RPBE run on O diffusion in bulk Mo (remark: the same calculation in r2SCAN missed its lab check) finished: energy of substitutional O above the most favourable O configuration there = 0.25 eV
GGA-PBEsol run on O diffusion along the coincidence interface of Ir(111) with bcc Ta(110), matched at 6:5 surface cells, rotated by 19.5°, Ta strained by 0.8% and -1.3% (remark: the same calculation in r2SCAN missed its lab check; an idealized interface; metastable, as the host can rebuild around the defect) finished: energy of substitutional O above the most favourable O configuration there = 0.44 eV